Computed values

bare, unpassivated (110) RuAl, surface Ru atom (bonded to 6 Al and 4 Ru, and to N of the adsorbate; 0.2 Å above the adsorbate-free surface's top heavy atom) beside intact adsorbed SiMe3(NMe2), at a coverage of 1.00/nm² | r2SCAN ΔSCF on r2SCAN+rVV10 geometries (remark: its lab check passed, but had no case like this) | Ru 3d5/2 binding energy shift relative to the substrate peak 0.15 eV | Ru 3d5/2 initial-state shift vs. the substrate line 0.28 eV | core-hole screening contribution to the Ru 3d5/2 BE shift relative to the substrate signal -0.13 eV